Calculated properties

According to DFT (r2SCAN), the (130) surface of TaB in Cmcm has a γ_surf of 3.7 J m⁻².